rev-vdW-DF2 predicts that W in place of one Si atom 3.1 Å below the Ni-terminated δ-Ni2Si(100) surface (axes b < a < c) (remark: this method missed its lab check on pure metals; reference state: metastable, as a structure with a displaced host atom lies lower) has a segregation energy relative to the equivalent site 3.5 Å below the surface (negative if this site is favored) of 0.07 eV.

r²SCAN gives Ge on N's site at the extrinsic stacking fault on (0001) in GaN (#186) (defect charge of -1) (remark: not checked against measurements) a dopant segregation energy at the site closest to the fault plane, taken from the side of the polar fault with the lower dopant energy, negative values meaning segregation is favored of -0.018 eV and a minimum segregation energy over sites near the planar fault, for the side of the polar fault on which the defect has the lower energy, negative if bound to the fault of -0.049 eV.

RPBE on r2SCAN geometries predicts that Nb on Al's site at the antiphase boundary on (112) in NiAl (#221) (R = 1/2[111̄]) (remark: not checked against measurements) has an E_seg at the site nearest the fault plane, negative for binding of -0.421 eV.

r²SCAN gives B on Al's site at the I2 stacking fault on (0001) in AlN (P63mc) (charge 0) (remark: not checked against measurements) an E_seg at the site nearest the fault plane, negative for binding of 0.083 eV, an E_seg at the most stable site near the fault, negative for binding of -0.004 eV and a Δγ per 1% of sites (dilute random solution estimate) of -1.6 mJ/m².

RPBE on rescaled rev-vdW-DF2 geometries predicts that substitutional As at the Ta site 1.2 Å below the Si-terminated TaSi₂(101̄2) surface (remark: the same calculation in rev-vdW-DF2 missed its lab check on pure metals; metastable, as the impurity lies lower away from the site; reference state: metastable, as a structure with a displaced host atom lies lower) has a segregation energy relative to the equivalent site 4.2 Å below the surface (negative if this site is favored) of -1.64 eV.

r2SCAN (VASP) predicts that Zn on Ga's site at the extrinsic stacking fault on (111) in GaAs (F-43m) (charge -1) (remark: not checked against measurements; uncertain by about 0.005 eV from the potential step across the fault) has a dopant segregation energy at the site closest to the fault plane, taken from the side of the polar fault with the lower dopant energy, negative values meaning segregation is favored of 0.015 eV and a minimum segregation energy over sites near the planar fault, for the side of the polar fault on which the defect has the lower energy, negative if bound to the fault of 0.005 eV.

rev-vdW-DF2 predicts that substitutional Ni at a site 2.3 Å below the Pd(111) surface (remark: this method missed its lab check on pure metals; magnetic, but relaxed without spin; reference state: magnetic, but relaxed without spin) has a segregation energy relative to the equivalent site 4.5 Å below the surface (negative if this site is favored) of -0.03 eV.

PBEsol on r2SCAN geometries gives interstitial C at the extrinsic stacking fault on (111) in Cu (#225) (remark: not checked against measurements) a segregation energy at the lowest-energy site in the fault (negative = bound) of -0.129 eV and an E_seg at the most stable site near the fault, negative for binding of -0.127 eV.

PBEsol on rescaled r2SCAN geometries (VASP) predicts that interstitial N at the intrinsic stacking fault on (111) in Ag (Fm-3m) (remark: not checked against measurements) has a segregation energy at the lowest-energy site in the fault (negative = bound) of -0.216 eV.

r²SCAN gives Ru on W's site at the coherent twin boundary on (112) in W (#229) (remark: not checked against measurements) an E_seg at the site nearest the fault plane, negative for binding of -0.496 eV and an E_seg at the most stable site near the fault, negative for binding of -0.607 eV.

HSE06 on r2SCAN geometries predicts that In on Cd's site at the intrinsic stacking fault on (111) in CdTe (#216) (defect charge of +1) (remark: not checked against measurements) has a dopant segregation energy at the site closest to the fault plane, taken from the side of the polar fault with the lower dopant energy, negative values meaning segregation is favored of 0.007 eV and a minimum segregation energy over sites near the planar fault, for the side of the polar fault on which the defect has the lower energy, negative if bound to the fault of 0.000 eV.

r2SCAN (VASP) gives Sb on In's site at the coherent twin boundary on (111) in InP (#216) (rotation-type twin, total supercell charge 0) (remark: not checked against measurements) an E_seg at the site nearest the fault plane, negative for binding of -0.029 eV, an E_seg at the most stable site near the fault, negative for binding of -0.076 eV and a change in the fault energy per 1% of sites (of the In sites, estimated for a dilute random solution) of -1.0 mJ/m².

PBEsol on r2SCAN geometries gives interstitial He at the inversion domain boundary of the type IDB* on (10-10) in ZnO (#186) (defect charge of 0) (remark: not checked against measurements) a segregation energy at the lowest-energy site in the fault (negative = bound) of -0.273 eV.

PBEsol on r2SCAN geometries predicts that S on Mo's site at the top of the slip by 1/2[1-11] on (110) in Mo (#229) (remark: not checked against measurements; the reference site may not be converged) has an E_seg at the site nearest the fault plane, negative for binding of -1.109 eV.

RPBE on r2SCAN geometries predicts that interstitial F at the intrinsic stacking fault on (111) in Ir (#225) (remark: not checked against measurements) has a segregation energy at the lowest-energy site in the fault (negative = bound) of -0.088 eV.

RPBE on r2SCAN geometries gives Si on Ru's site at the antiphase boundary on (112) in RuAl (#221) (shift vector 1/2[111̄], laterally offset from the ideal fault structure) (remark: not checked against measurements; may be too low, as whole planes slid) an E_seg at the site nearest the fault plane, negative for binding of -1.129 eV.

RPBE on r2SCAN geometries predicts that Zr on Rh's site at the antiphase boundary on (110) in RhAl (#221) (shift vector 1/2[11̄1], laterally offset from the ideal fault structure) (remark: not checked against measurements) has an E_seg at the site nearest the fault plane, negative for binding of -1.205 eV.

PBEsol on r2SCAN geometries predicts that W on Rh's site at the top of the slip by 1/6[11-2] on (111) in Rh (#225) (remark: not checked against measurements) has an E_seg at the site nearest the fault plane, negative for binding of 0.066 eV and an E_seg at the most stable site near the fault, negative for binding of -0.136 eV.

BEEF-vdW on rescaled rev-vdW-DF2 geometries gives substitutional Cl at a site 2.2 Å below the Ti(0001) surface (Cl moves off-site on relaxation) (remark: the same calculation in rev-vdW-DF2 missed its lab check on pure metals; magnetic, but relaxed without spin; a whole plane shifted sideways, so it may depend on the slab's size; metastable, as a structure with a displaced host atom lies lower; reference state: a whole plane shifted sideways, so it may depend on the slab's size) a segregation energy relative to the equivalent site 4.5 Å below the surface (negative if this site is favored) of 0.00 eV.

PBEsol on rescaled r2SCAN geometries (VASP) predicts that Bi on Ge's site at the intrinsic stacking fault on (111) in Ge (#227) (defect charge of +1) (remark: not checked against measurements) has an E_seg at the site nearest the fault plane, negative for binding of -0.072 eV.

r²SCAN gives W on Ru's site at the coherent twin boundary on (111) in Ru (#225) (remark: not checked against measurements; the reference site may not be converged) an E_seg at the site nearest the fault plane, negative for binding of -0.037 eV and an E_seg at the most stable site near the fault, negative for binding of -0.046 eV.

HSE06 on r2SCAN geometries predicts that O on C's site at the extrinsic stacking fault on (111) in SiC (#216) (defect charge of 0) (remark: not checked against measurements; a lower structure may be missing) has an E_seg at the site nearest the fault plane, negative for binding of 0.388 eV and an E_seg at the most stable site near the fault, negative for binding of 0.335 eV.

PBEsol on r2SCAN geometries predicts that Al on Ta's site at the coherent twin boundary on (112) in Ta (#229) (after in-plane rigid-body translation from the ideal configuration) (remark: not checked against measurements; the reference site may not be converged) has an E_seg at the site nearest the fault plane, negative for binding of -0.127 eV.

RPBE on r2SCAN geometries predicts that W on Os's site at the I2 stacking fault on (0001) in Os (#194) (remark: not checked against measurements; the reference site may not be converged) has an E_seg at the site nearest the fault plane, negative for binding of -0.056 eV.

r2SCAN (VASP) predicts that Zr on Ga's site at the coherent twin boundary on (111) in GaP (#216) (rotation-type twin, total supercell charge +1) (remark: not checked against measurements; uncertain by about 0.005 eV from the potential step across the fault) has a dopant segregation energy at the site closest to the fault plane, taken from the side of the polar fault with the lower dopant energy, negative values meaning segregation is favored of -0.068 eV and a minimum segregation energy over sites near the planar fault, for the side of the polar fault on which the defect has the lower energy, negative if bound to the fault of -0.081 eV.

PBEsol on r2SCAN geometries gives B on Si's site at the stacking fault on (110) in WSi2 (I4/mmm) (with a shift of 1/4[1-11]) (remark: not checked against measurements) an E_seg at the site nearest the fault plane, negative for binding of -0.213 eV.

PBEsol on r2SCAN geometries gives Mo on Pt's site at the top of the slip by 1/6[11-2] on (111) in Pt (#225) (remark: not checked against measurements; the reference site may not be converged) an E_seg at the site nearest the fault plane, negative for binding of -0.039 eV and an E_seg at the most stable site near the fault, negative for binding of -0.043 eV.

HSE06 on r2SCAN geometries gives interstitial He at the coherent twin boundary on (111) in ZnTe (#216) (rotation-type twin, total supercell charge 0) (remark: not checked against measurements) a segregation energy at the lowest-energy site in the fault (negative = bound) of -0.099 eV.

RPBE on rescaled rev-vdW-DF2 geometries predicts that Co/Si-terminated CoSi(100) with one Co atom 3.0 Å below the surface replaced by As (remark: the same calculation in rev-vdW-DF2 missed its lab check on pure metals; metastable, as a structure with a displaced host atom lies over 1 eV lower) has a segregation energy relative to the equivalent site 4.3 Å below the surface (negative if this site is favored) of -0.79 eV.

HSE06 on r2SCAN geometries (VASP) gives Sc on Ga's site at the antiphase boundary on (110) in GaSb (#216) (defect charge of 0) (remark: not checked against measurements) an E_seg at the site nearest the fault plane, negative for binding of 0.531 eV and an E_seg at the most stable site near the fault, negative for binding of -0.033 eV.

r²SCAN gives C on In's site at the I2 stacking fault on (0001) in InN (#186) (defect charge of +1) (remark: not checked against measurements) a dopant segregation energy at the site closest to the fault plane, taken from the side of the polar fault with the lower dopant energy, negative values meaning segregation is favored of 0.292 eV and a minimum segregation energy over sites near the planar fault, for the side of the polar fault on which the defect has the lower energy, negative if bound to the fault of -0.006 eV.

r²SCAN predicts that As on In's site at the coherent twin boundary on (111) in InAs (#216) (rotation-type twin, total supercell charge 0) (remark: not checked against measurements) has an E_seg at the site nearest the fault plane, negative for binding of -0.017 eV, an E_seg at the most stable site near the fault, negative for binding of -0.047 eV and a Δγ per 1% of sites (dilute random solution estimate) of -0.6 mJ/m².